Relaxed structures from a DFT study of interstitial Li at the threading mixed (a+c) dislocation in AlN (P63mc)

They can include metastable forms and reference structures, such as a clean host or a free molecule. Learned potentials proposed many of the starting structures, and made any amorphous part.

The defect in the dipole's cell (Al336LiN336, charge -3), relaxed in r2SCAN:
673
Lattice="18.421 -18.8895 1.8583 18.7425 18.8895 -2.6399 0 0 9.9566" pbc="T T T"
N 21.32 8.983 -1.514
N 22.906 11.657 -1.524
Al 27.487 7.242 -1.402
N 16.743 11.722 -1.439
N 19.852 11.694 -1.394
Al 25.94 9.857 -1.259
Al 13.505 9.942 -1.171
N 18.549 14.413 -1.172
N 21.597 14.375 -1.239
N 15.489 14.45 -1.182
Al 26.078 4.565 -1.059
Al 24.441 7.205 -1.079
Al 15.111 7.208 -1.002
Al 22.881 9.872 -0.985
Al 24.468 12.523 -0.998
Al 23.041 4.519 -0.852
Al 18.263 7.216 -0.879
Al 21.372 7.203 -0.906
Al 16.664 9.917 -0.923
Al 19.793 9.896 -0.871
Al 15.188 12.648 -0.868
N 20.428 17.101 -0.919
N 17.365 17.151 -0.87
Al 27.906 1.988 -0.773
Al 16.833 4.522 -0.801
Al 19.96 4.522 -0.774
Al 21.417 12.572 -0.79
Al 24.842 1.843 -0.697
Al 18.317 12.603 -0.747
Al 34.487 1.048 -0.576
Al 18.677 1.827 -0.588
Al 21.766 1.822 -0.622
Al 31.199 1.532 -0.463
Al 17.03 15.336 -0.485
Al 20.108 15.29 -0.518
N 31.946 4.855 -0.328
Al 18.924 18.015 -0.212
Al 9.443 0.455 -0.057
Al 33.357 3.741 -0.08
N 7.086 4.4 -0.009
Al 6.556 0.78 0.076
Al 3.499 0.871 0.095
Al 13.179 -3.673 0.242
Al 29.107 -3.136 0.335
N 28.93 4.75 0.291
N 8.819 7.063 0.286
Al 5.419 3.534 0.403
Al 30.541 3.841 0.449
N 10.381 9.84 0.4
N 10.371 4.255 0.481
N 27.422 7.291 0.477
Al 30.417 -6.17 0.611
N 8.726 -4.664 0.649
N 30.672 -4.272 0.554
Al 8.614 3.428 0.609
N 11.96 7.093 0.642
N 25.89 9.901 0.626
Al 11.767 -6.367 0.717
Al 7.178 6.193 0.696
N 13.532 9.893 0.747
N 7.177 -7.272 0.806
N 26.046 4.568 0.82
N 24.41 7.219 0.807
Al 29.014 6.439 0.89
N 15.13 7.18 0.912
N 22.852 9.893 0.907
N 24.414 12.57 0.89
Al 10.253 -9.016 0.981
Al 10.277 -3.872 1.012
N 32.749 -1.606 1.043
N 13.674 4.407 0.961
N 23.041 4.512 1.04
Al 10.355 6.115 1.034
N 18.271 7.209 1.026
N 21.366 7.204 0.99
N 16.671 9.919 0.988
N 19.784 9.906 1.029
N 15.165 12.644 1.039
N 29.71 -1.327 1.079
N 27.991 1.967 1.113
N 16.852 4.497 1.107
N 19.971 4.511 1.126
Al 27.466 9.028 1.051
N 21.381 12.6 1.107
Al 8.747 -6.413 1.217
N 5.84 -4.575 1.192
Al 32.349 -3.429 1.175
N 24.868 1.827 1.197
Al 11.928 8.959 1.171
N 18.297 12.619 1.157
N 34.55 1.028 1.321
N 12.497 1.616 1.333
N 15.6 1.769 1.311
N 18.693 1.808 1.314
N 21.781 1.808 1.278
Al 27.654 3.773 1.348
Al 25.988 6.349 1.3
N 26.681 -0.843 1.42
Al 13.553 6.258 1.413
Al 24.411 8.987 1.381
Al 13.54 11.731 1.352
N 20.047 15.326 1.379
N 16.947 15.36 1.41
N 7.806 -1.968 1.519
N 20.506 -0.898 1.509
N 23.586 -0.894 1.471
N 31.47 1.074 1.453
Al 12.152 3.445 1.54
Al 22.933 6.306 1.543
Al 15.08 9.014 1.464
N 4.749 -1.834 1.638
N 11.323 -1.323 1.643
N 14.348 -0.984 1.637
N 17.427 -0.908 1.56
Al 24.626 3.631 1.621
Al 16.715 6.317 1.599
Al 19.841 6.316 1.637
Al 18.223 9.017 1.6
Al 21.335 8.992 1.569
Al 16.693 11.733 1.646
Al 22.914 11.654 1.566
N 22.315 -14.394 1.725
N 19.203 -14.332 1.748
N 19.219 -3.603 1.737
N 22.294 -3.612 1.692
N 25.389 -3.597 1.702
Al 34.288 -0.797 1.706
Al 15.318 3.59 1.715
Al 21.553 3.614 1.741
Al 19.832 11.691 1.686
N 18.873 18.057 1.686
Al 7.394 -3.748 1.751
Al 31.269 -0.713 1.818
N 9.415 0.486 1.805
Al 26.519 0.999 1.81
Al 18.45 3.62 1.77
N 33.35 3.736 1.791
Al 21.558 14.361 1.844
Al 15.252 14.48 1.811
N 16.149 -14.252 1.905
N 24.061 -11.756 1.925
N 20.918 -11.689 1.875
N 22.529 -9.03 1.917
N 20.918 -6.315 1.855
N 24.034 -6.334 1.869
N 16.163 -3.62 1.861
Al 23.379 0.92 1.904
Al 18.464 14.401 1.895
Al 18.841 -17.963 1.993
N 17.827 -11.636 1.978
N 25.665 -9.07 2.023
N 19.417 -8.989 1.953
N 27.174 -6.351 1.994
N 17.834 -6.294 1.954
Al 4.414 -3.642 2.016
N 6.566 0.819 1.966
Al 14.123 0.844 2.011
N 3.524 0.899 1.994
Al 17.193 0.907 1.984
Al 20.28 0.913 1.957
Al 29.837 1.927 1.954
Al 33.033 1.913 2.046
N 16.345 -8.953 2.13
N 13.151 -3.745 2.108
N 28.517 -3.571 2.099
Al 22.09 -1.795 2.145
Al 25.186 -1.766 2.112
Al 20.717 -15.296 2.237
N 14.781 -11.544 2.241
N 14.776 -6.323 2.187
Al 19.008 -1.793 2.193
Al 28.235 -1.68 2.163
Al 11.173 0.528 2.188
Al 17.283 17.132 2.196
Al 20.371 17.081 2.153
Al 17.645 -15.244 2.324
Al 23.879 -4.5 2.34
Al 15.942 -1.813 2.281
Al 6.354 -1.016 2.305
N 5.443 3.567 2.311
Al 22.454 -12.625 2.429
Al 17.728 -4.496 2.446
Al 20.787 -4.504 2.352
Al 26.961 -4.507 2.393
Al 12.9 -1.958 2.403
Al 9.494 -1.491 2.352
Al 3.257 -0.921 2.376
N 30.352 3.726 2.382
Al 19.355 -12.581 2.461
Al 20.966 -9.907 2.505
Al 24.081 -9.948 2.538
N 13.265 -8.941 2.451
Al 19.392 -7.198 2.514
Al 22.486 -7.217 2.466
Al 25.611 -7.232 2.544
N 30.388 -6.339 2.482
N 8.631 3.434 2.501
Al 16.293 -12.528 2.642
Al 17.887 -9.877 2.618
N 11.712 -6.322 2.595
N 7.2 6.203 2.606
N 11.712 -11.538 2.663
Al 27.222 -9.981 2.716
Al 16.341 -7.188 2.693
Al 14.715 -4.54 2.657
Al 8.192 1.594 2.665
Al 5.109 1.74 2.68
Al 2.027 1.8 2.695
Al 28.742 -7.207 2.797
Al 30.333 -4.395 2.824
N 10.148 -3.643 2.781
Al 31.908 4.575 2.75
N 28.954 6.372 2.775
N 8.808 8.874 2.777
Al 14.841 -9.823 2.883
N 10.194 -8.965 2.862
N 27.422 8.993 2.934
Al 13.295 -12.404 3.045
Al 13.294 -7.19 3.016
N 10.408 6.108 2.958
N 8.687 -6.345 3.096
Al 11.705 -4.54 3.114
N 32.165 -3.486 3.092
Al 7.084 4.365 3.055
N 11.959 8.937 3.094
N 27.524 3.684 3.23
N 25.926 6.32 3.187
Al 11.781 -9.821 3.269
N 13.583 6.239 3.324
N 24.372 8.972 3.27
N 13.544 11.753 3.253
N 12.138 3.449 3.434
N 22.887 6.288 3.438
Al 8.783 7.06 3.353
N 15.098 9.014 3.376
Al 10.261 -7.232 3.463
N 24.544 3.602 3.513
Al 29.102 4.613 3.456
N 16.711 6.303 3.505
N 19.814 6.302 3.538
N 18.22 9.021 3.503
N 21.315 8.988 3.465
Al 10.324 9.839 3.497
N 22.901 11.66 3.455
N 7.291 -3.656 3.617
N 34.22 -0.78 3.596
N 15.297 3.566 3.622
N 21.496 3.588 3.64
Al 10.409 4.291 3.566
Al 27.489 7.234 3.568
N 19.839 11.703 3.586
N 16.704 11.766 3.556
N 31.239 -0.665 3.708
N 26.39 0.96 3.711
N 29.525 1.293 3.723
N 18.413 3.595 3.674
Al 11.941 7.12 3.704
Al 25.939 9.856 3.72
N 21.586 14.38 3.737
Al 8.842 -4.616 3.77
N 23.302 0.887 3.805
Al 13.493 9.939 3.821
N 18.518 14.429 3.794
N 15.354 14.582 3.757
N 18.875 -17.943 3.895
Al 7.22 -7.25 3.907
N 4.342 -3.593 3.907
N 14.095 0.807 3.907
N 17.152 0.873 3.884
N 20.223 0.881 3.857
N 33.021 2.014 3.93
Al 26.075 4.577 3.916
Al 24.44 7.208 3.899
N 22.022 -1.829 4.047
N 25.1 -1.8 4.02
N 28.147 -1.632 4.009
Al 13.651 4.458 4.023
Al 15.109 7.209 3.979
Al 22.878 9.874 3.993
Al 24.466 12.524 3.981
N 20.738 -15.27 4.14
N 18.953 -1.828 4.092
Al 32.609 -1.745 4.107
N 11.153 0.558 4.063
Al 27.886 2.003 4.139
Al 23.038 4.523 4.125
Al 18.258 7.224 4.099
Al 21.369 7.206 4.072
Al 16.648 9.941 4.054
Al 19.787 9.902 4.107
Al 15.135 12.735 4.106
N 20.415 17.109 4.054
N 17.341 17.191 4.101
N 17.656 -15.224 4.22
N 23.8 -4.536 4.244
N 15.894 -1.854 4.177
N 6.296 -0.959 4.207
Al 16.833 4.523 4.178
Al 19.957 4.525 4.204
Al 18.306 12.618 4.233
Al 21.412 12.575 4.188
N 22.464 -12.605 4.331
Al 5.843 -4.593 4.292
N 17.672 -4.53 4.339
N 20.729 -4.533 4.25
N 26.813 -4.545 4.276
N 12.877 -2.016 4.282
N 9.432 -1.377 4.253
N 3.203 -0.874 4.275
Al 31.395 1.163 4.256
Al 24.835 1.856 4.266
N 19.354 -12.564 4.357
N 24.08 -9.951 4.445
N 20.953 -9.904 4.405
N 19.354 -7.213 4.41
N 22.455 -7.236 4.369
Al 29.543 -0.53 4.418
Al 34.466 0.969 4.394
Al 12.499 1.686 4.404
Al 15.585 1.802 4.387
Al 18.674 1.828 4.39
Al 21.76 1.825 4.355
N 16.276 -12.521 4.531
N 17.86 -9.876 4.511
N 25.584 -7.259 4.455
N 14.646 -4.579 4.54
Al 26.578 -0.769 4.527
Al 20.101 15.296 4.455
Al 17.014 15.365 4.471
Al 17.372 -17.04 4.619
N 16.288 -7.21 4.582
N 29.839 -4.597 4.638
Al 28.304 -3.489 4.627
Al 7.746 -2.039 4.62
Al 17.412 -0.885 4.64
Al 20.484 -0.882 4.588
Al 23.552 -0.875 4.55
N 8.143 1.659 4.556
N 1.986 1.844 4.595
N 5.072 1.789 4.579
N 31.829 4.636 4.636
N 28.691 -7.297 4.693
Al 4.703 -1.863 4.716
Al 11.289 -1.206 4.74
Al 14.334 -0.943 4.715
Al 19.222 -14.375 4.83
Al 22.327 -14.423 4.8
N 14.79 -9.854 4.77
Al 19.203 -3.59 4.82
Al 22.263 -3.597 4.774
Al 25.319 -3.575 4.799
Al 18.923 18.025 4.773
N 13.233 -12.493 4.92
N 13.234 -7.225 4.9
Al 20.908 -6.307 4.933
Al 24.009 -6.314 4.939
Al 16.161 -3.6 4.949
Al 9.44 0.456 4.922
Al 33.374 3.675 4.877
Al 16.166 -14.333 4.983
Al 24.053 -11.762 4.995
Al 20.925 -11.706 4.953
Al 19.422 -8.995 5.035
Al 22.521 -9.026 4.992
Al 17.835 -6.293 5.04
N 11.618 -4.625 4.981
N 7.087 4.406 4.972
Al 17.843 -11.67 5.062
N 11.734 -9.861 5.15
Al 25.645 -9.052 5.09
Al 27.117 -6.272 5.075
Al 6.551 0.781 5.055
Al 3.491 0.871 5.074
Al 16.358 -8.978 5.223
Al 13.175 -3.675 5.222
Al 14.805 -11.637 5.347
N 10.204 -7.27 5.341
Al 14.794 -6.316 5.284
Al 30.236 -6.339 5.285
N 29.025 4.581 5.317
N 8.823 7.081 5.272
Al 5.418 3.536 5.382
N 27.447 7.237 5.443
N 10.384 9.896 5.411
Al 13.305 -8.982 5.548
N 10.372 4.262 5.461
N 8.724 -4.663 5.629
Al 8.614 3.433 5.589
N 11.961 7.111 5.621
N 25.904 9.879 5.603
Al 11.765 -6.369 5.697
Al 7.181 6.202 5.678
N 13.515 9.961 5.734
Al 11.78 -11.622 5.766
N 7.175 -7.271 5.787
Al 30.592 3.684 5.759
N 26.057 4.556 5.797
N 24.42 7.21 5.787
N 13.673 4.413 5.94
Al 29.033 6.351 5.854
N 15.123 7.198 5.891
N 22.858 9.887 5.885
N 24.424 12.56 5.867
Al 10.255 -9.019 5.965
Al 10.276 -3.873 5.994
N 32.724 -1.481 6.009
N 27.902 1.926 6.025
N 23.04 4.513 6.017
Al 10.357 6.126 6.014
N 18.268 7.214 6.002
N 21.367 7.203 5.968
Al 27.48 8.988 6.023
N 16.667 9.932 5.959
N 19.786 9.903 6.006
N 15.173 12.725 6.018
N 31.307 1.554 6.136
N 16.849 4.502 6.086
N 19.969 4.512 6.104
N 18.311 12.623 6.137
N 21.391 12.596 6.085
Al 8.746 -6.414 6.197
N 5.836 -4.574 6.171
N 24.844 1.833 6.168
Al 11.929 8.986 6.152
N 29.575 -0.575 6.268
N 34.47 1.098 6.3
N 12.497 1.617 6.311
N 15.598 1.77 6.29
N 18.689 1.809 6.292
N 21.771 1.81 6.255
Al 27.637 3.712 6.337
Al 25.996 6.335 6.284
Al 13.489 11.845 6.295
Al 30.058 -4.113 6.433
N 23.565 -0.892 6.45
N 26.599 -0.801 6.408
Al 13.552 6.267 6.392
Al 15.07 9.042 6.439
Al 24.417 8.979 6.359
N 20.103 15.33 6.352
N 17.11 15.392 6.369
N 17.326 -16.999 6.518
N 28.334 -3.415 6.539
N 7.803 -1.966 6.498
N 17.423 -0.909 6.54
N 20.497 -0.899 6.489
Al 12.152 3.449 6.518
Al 22.934 6.306 6.522
Al 21.337 8.989 6.547
Al 22.922 11.648 6.543
Al 32.424 -3.233 6.612
N 4.743 -1.832 6.615
N 11.321 -1.324 6.622
N 14.345 -0.986 6.616
Al 24.621 3.633 6.602
Al 16.711 6.325 6.576
Al 19.84 6.317 6.615
Al 18.22 9.021 6.575
Al 16.692 11.74 6.608
N 22.312 -14.394 6.704
N 19.194 -14.341 6.725
Al 7.392 -3.747 6.729
N 19.214 -3.607 6.717
N 22.287 -3.614 6.675
N 25.37 -3.584 6.7
Al 34.307 -0.729 6.703
Al 15.317 3.592 6.693
Al 18.448 3.622 6.748
Al 21.55 3.616 6.719
Al 19.84 11.684 6.664
N 18.924 18.072 6.667
N 20.914 -6.318 6.834
N 24.03 -6.329 6.846
N 16.16 -3.625 6.841
Al 31.33 -0.509 6.779
N 9.414 0.488 6.784
Al 26.451 1.007 6.837
Al 29.485 1.254 6.84
N 33.356 3.817 6.759
Al 21.591 14.355 6.823
N 16.13 -14.279 6.871
N 20.915 -11.692 6.853
N 24.063 -11.749 6.904
N 19.413 -8.994 6.932
N 22.528 -9.029 6.896
N 17.828 -6.303 6.934
N 6.563 0.82 6.944
Al 20.274 0.913 6.937
Al 23.363 0.922 6.886
Al 18.553 14.399 6.881
Al 15.523 14.526 6.893
Al 18.828 -17.976 6.974
N 17.817 -11.648 6.954
N 25.673 -9.048 7
N 27.176 -6.27 6.981
Al 4.41 -3.641 6.993
Al 28.231 -1.639 7.013
Al 14.123 0.844 6.99
N 3.515 0.902 6.972
Al 17.191 0.907 6.963
N 16.332 -8.975 7.11
N 13.149 -3.75 7.087
Al 22.082 -1.797 7.131
Al 25.165 -1.762 7.116
Al 32.956 2.04 7.092
Al 20.404 17.081 7.136
Al 20.713 -15.298 7.216
N 14.755 -11.61 7.225
N 14.771 -6.333 7.167
N 30.334 -6.108 7.244
Al 19.004 -1.796 7.174
Al 11.173 0.53 7.166
Al 17.347 17.154 7.183
Al 17.635 -15.263 7.295
Al 20.785 -4.507 7.334
Al 23.884 -4.5 7.334
Al 15.94 -1.816 7.26
Al 9.491 -1.485 7.328
Al 6.351 -1.015 7.283
N 5.444 3.571 7.289
Al 19.352 -12.586 7.438
Al 22.455 -12.622 7.407
N 13.26 -8.967 7.429
Al 22.489 -7.216 7.446
Al 17.725 -4.502 7.425
Al 27.04 -4.4 7.446
Al 12.898 -1.961 7.382
Al 3.254 -0.919 7.353
Al 20.966 -9.908 7.484
Al 24.088 -9.936 7.516
Al 19.39 -7.202 7.493
Al 25.63 -7.197 7.526
N 8.631 3.437 7.48
N 30.422 3.814 7.536
Al 16.294 -12.552 7.625
N 11.716 -11.598 7.636
Al 17.884 -9.886 7.597
N 11.715 -6.335 7.574
Al 14.713 -4.547 7.636
Al 8.19 1.596 7.644
N 7.209 6.216 7.586
Al 27.229 -9.951 7.708
Al 16.336 -7.203 7.671
Al 5.106 1.743 7.658
Al 2.018 1.805 7.673
N 28.942 6.401 7.726
N 10.205 -8.992 7.842
Al 28.792 -7.079 7.761
N 10.152 -3.652 7.763
Al 31.957 4.695 7.794
Al 14.828 -9.864 7.858
N 10.413 6.118 7.935
N 27.42 8.993 7.906
Al 13.271 -12.529 7.988
Al 13.293 -7.21 7.995
Al 7.086 4.372 8.033
N 8.694 -6.358 8.073
Al 11.708 -4.552 8.092
N 11.977 8.95 8.066
Al 11.786 -9.869 8.249
N 27.513 3.646 8.203
N 25.932 6.313 8.172
N 24.375 8.969 8.248
N 13.581 11.776 8.236
N 13.584 6.242 8.302
Al 8.796 7.083 8.329
N 15.107 9.012 8.347
Al 10.266 -7.253 8.44
N 32.68 -3.17 8.417
N 12.138 3.452 8.411
Al 29.047 4.652 8.406
N 22.89 6.284 8.416
Al 10.377 9.915 8.448
N 24.545 3.594 8.493
Al 10.409 4.296 8.542
N 16.713 6.302 8.482
N 19.818 6.297 8.515
N 18.231 9.007 8.479
N 7.301 -3.662 8.593
N 34.364 -0.655 8.582
N 31.412 -0.413 8.614
N 15.297 3.567 8.6
N 21.498 3.586 8.618
Al 8.848 -4.627 8.745
Li 31.164 -4.228 8.669
N 26.398 0.946 8.737
N 29.398 1.139 8.667
N 18.414 3.595 8.652
Al 11.943 7.129 8.681
N 20.227 0.881 8.837
N 23.307 0.883 8.786
N 18.85 -17.931 8.876
Al 7.229 -7.265 8.882
N 4.364 -3.596 8.882
N 28.268 -1.746 8.883
N 14.097 0.808 8.885
N 17.154 0.873 8.862
N 22.047 -1.828 9.031
N 25.151 -1.802 9.016
N 11.155 0.558 9.04
N 33.006 2.094 8.97
Al 13.65 4.46 9.001
N 20.736 -15.266 9.117
N 18.963 -1.827 9.071
Al 32.767 -1.488 9.132
N 17.653 -15.207 9.189
N 20.755 -4.528 9.231
N 23.869 -4.528 9.234
N 15.899 -1.853 9.155
N 9.438 -1.379 9.23
N 6.306 -0.961 9.184
N 19.359 -12.558 9.334
N 22.469 -12.601 9.309
N 22.476 -7.227 9.349
Al 5.858 -4.601 9.268
N 17.683 -4.525 9.317
N 27.047 -4.486 9.335
N 12.88 -2.015 9.26
N 3.225 -0.872 9.252
Al 29.667 -0.601 9.288
N 20.961 -9.899 9.383
N 24.094 -9.94 9.422
N 19.365 -7.207 9.388
N 25.635 -7.238 9.434
Al 12.5 1.688 9.381
Al 15.587 1.803 9.365
N 16.29 -12.5 9.511
N 17.869 -9.867 9.488
N 14.652 -4.576 9.518
Al 23.592 -0.881 9.529
Al 26.71 -0.845 9.467
N 8.146 1.658 9.534
Al 17.345 -17.015 9.6
N 27.26 -9.971 9.619
N 16.297 -7.201 9.557
Al 7.753 -2.045 9.597
Al 17.418 -0.884 9.617
Al 20.5 -0.883 9.566
N 2 1.85 9.571
N 5.078 1.788 9.556
N 14.801 -9.83 9.739
N 28.869 -7.129 9.696
Al 22.306 -3.598 9.748
Al 4.719 -1.866 9.694
Al 11.293 -1.205 9.718
Al 14.337 -0.942 9.692
Al 19.223 -14.369 9.808
Al 22.328 -14.42 9.778
Al 19.218 -3.588 9.796
Al 25.46 -3.586 9.757
N 13.248 -12.432 9.857
Al 20.93 -11.701 9.932
N 13.237 -7.22 9.877
Al 20.922 -6.303 9.91
Al 24.043 -6.308 9.916
Al 16.168 -3.598 9.926
Al 16.181 -14.304 9.976
Al 24.057 -11.755 9.973
Al 17.854 -11.658 10.043
Al 19.43 -8.989 10.013
Al 22.531 -9.02 9.969
Al 17.844 -6.287 10.017
Al 27.196 -6.227 10.038
N 11.622 -4.624 9.959
N 11.737 -9.854 10.127
Al 25.66 -9.035 10.069
Al 16.367 -8.966 10.197
Al 14.815 -11.604 10.312
N 10.205 -7.268 10.317
Al 14.798 -6.312 10.259
Al 13.308 -8.976 10.523
Al 11.779 -11.615 10.738
N 17.353 -16.959 11.494
